Within r2SCAN meta-GGA, Ga2O3 (space group #12) (β-gallia-type structure, axes b < c < a, β = 104°) is found to have a Bader charge of Ga (on the site beside 4 O) of 1.92 e, a Bader charge of O (on the site beside 3 Ga) of -1.30 e, a Bader charge of O (on the site beside 4 Ga) of -1.31 e and a Bader charge of Ga (on the site beside 6 O) of 2.00 e. Within LAK on r2SCAN geometries, a Zn atom (bonded to 3 O; 3.36 Å from the defect) at an O vacancy holding one H (charge +1; as H on metal; the missing O was bonded to 1 In and 3 Zn; nearest metals Zn at 1.6 Å, Zn at 2.3 Å, In at 2.3 Å, Zn at 2.9 Å and Zn at 3.6 Å) in amorphous indium zinc oxide with an atomic In:Zn ratio of 1:2 (remark: such values missed their lab check; a learned potential made the glass; includes a lasting rearrangement of the glass) is found to have a C_Q(⁶⁷Zn) of 48.9 MHz. Within r2SCAN meta-GGA, an O atom (bonded to 1 In, 2 Ga and 1 Zn; 3.30 Å from the defect) at interstitial H (charge -1; as a hydroxyl; nearest metals Ga at 2.4 Å, Zn at 2.5 Å, In at 2.5 Å, Zn at 3.0 Å and In at 3.0 Å) in low-density amorphous structure of InGaZnO4 at 4.75 grams per cubic centimetre (remark: such values missed their lab check; a learned potential made the glass; it may ionize in a larger cell; metals trap two of the electrons, and in HSE06 such forms are almost never as stable as charge +1) is found to have a ¹⁷O quadrupole coupling constant (C_Q) of -3.55 MHz and an asymmetry parameter η of the electric field gradient tensor of 0.23. A surface Ge atom (bonded to 3 Ge, and to Si of the adsorbate; 0.3 Å below the adsorbate-free surface's top heavy atom) beside the adsorbed product of the step SiMe3(NMe2) → SiMe3* + NMe2* on adsorbate-free Ge(100) with buckled Ge-Ge dimers in a p(2×2) arrangement (coverage 0.78 per nm²) was studied in r2SCAN ΔSCF on r2SCAN+rVV10 geometries (remark: its lab check passed, but had no case like this; a 3p hole stands in for the 3d one; the product may have lower forms), where its Ge 3d5/2 XPS peak position on a binding-energy scale zeroed at the adsorbate-free surface's vacuum level and calibrated with one measured line equals 33.71 eV, its Ge 3d5/2 core-level shift with respect to the substrate line equals -0.09 eV, its initial-state part of BE(Ge 3d5/2) − BE(substrate Ge 3d5/2) equals -0.18 eV and its Ge 3d5/2 final-state shift vs. the substrate line equals 0.09 eV. Within r2SCAN meta-GGA, a Zn atom (neighbours O at 1.89, 1.89 and 1.92 Å; H at 1.77 Å; nearest metal Zn at 2.79 Å; 1.77 Å from the defect) at interstitial H (charge 0; as H on metal; nearest metals Zn at 1.8 Å, Zn at 1.8 Å, Zn at 1.8 Å, In at 2.9 Å and Zn at 3.3 Å) in amorphous phase of In-Ga-Zn-O with 5:1:6 cation stoichiometry (remark: a learned potential made the glass; the structure isn't a minimum in HSE06; the isotropic part lacks core polarization; this form is never the stable one in HSE06) is found to have a contact hyperfine coupling to the Zn-67 nucleus of -25.7 MHz, a ⁶⁷Zn hyperfine principal value (smallest in magnitude) of -15.0 MHz, a ⁶⁷Zn hyperfine principal value (intermediate in magnitude) of -24.8 MHz and a largest-magnitude ⁶⁷Zn A-tensor principal component of -37.3 MHz. the reaction ScCl* + H* → Sc* + HCl* on Sc/Si-terminated ScSi(010) (axes c < a < b) was studied in harmonic transition-state theory on rev-vdW-DF2 (remark: this method missed its lab check on barriers; the program warned about an electronic state; freeing the products takes more than this barrier; probably too high; only an estimate, as no saddle converged; a reactant or product has no intact minimum), where its log10(kf/s⁻¹) at 200 °C, per site at unit coverages equals -17.0, its log10(kf/s⁻¹) at 300 °C, per site at unit coverages equals -11.5 and its log10(kf/s⁻¹) at 400 °C, per site at unit coverages equals -7.6. Within r2SCAN+rVV10, the 180° domain wall on the (11-20) plane in wurtzite CuI (the armchair inversion boundary) is found to have an avg. Cu bond length, mid-domain of 2.589 Å, a mean bond length dav of Cu in the domain-wall layer of 2.612 Å and a mean copper bond length at the transition state of the moving domain wall of 2.605 Å. Within (RPA+rSE)@PBEsol//r2SCAN+rVV10, the reaction O(surface) + 2 HCl(g) → 2 Cl(surface) + H2O(g) on initially pristine α-Al2O3(0001) after substitution of 2 Cl for each of 5.1 O atoms per nm² (1.37 nm² cell) (remark: not checked against measurements; a rebuilt layer, which a real surface needn't reach) is found to have a mean energy change of the reaction on going from zero to this coverage of -0.72 eV. One Kr atom in vitreous Si2N2O (at one cell's bottleneck, in a ring of 6 Si, 5 N and 1 O atoms, centred 1.72 Å from the nearest atom of the undisturbed glass, closest contact Kr to Si 2.35 Å, at the transition state) was studied in r2SCAN+rVV10 (remark: a learned potential made the glass; bonds of the glass change), where its highest harmonic frequency from the guest-only partial Hessian equals 270 cm-1 and its ω_harm of the guest (2nd highest mode, fixed host) equals 210 cm-1. Pca2₁ ZrO2 with Ca on 3.12% and Ta on 6.25% of the cation sites (stress-free, one quasi-random Zr29Ta2CaO64 cell, uniform polarization reversal with oxygen crossing the cation planes, through Pbcm) was studied in r2SCAN+rVV10 (remark: this method missed its lab check; real films switch at far lower fields), where its intrinsic coercive field from the maximum slope of the switching path, forward equals 14.3 MV/cm and its intrinsic Ec from the steepest slope of the path (backward) equals 14.4 MV/cm. the reaction ZrCl3(OAc)(g) + e⁻ → ZrCl2(OAc)⁺(g) + Cl⁻(g) + e⁻ was studied in r2SCAN-D4//ωB97X-D3(BJ) (remark: not checked against measurements), where its thermochemical threshold at 0 K equals 7.87 eV. Within r2SCAN on HSE06 geometries, a H interstitial in monoclinic HfO2 (charge 0, spin 1/2, about C1 symmetry, nucleus: O with 3 Hf at 2.05 to 2.14 Å and 1 H at 2.18 Å, 2.18 Å from the atom with the most spin) (remark: this charge is never the stable one; in a test radical the isotropic part was over 25% off the all-electron value) is found to have an isotropic hyperfine interaction with the oxygen-17 nucleus of -18.5 MHz and an anisotropic ¹⁷O hyperfine coupling constant b (A∥ = a + 2b) of -4.80 MHz.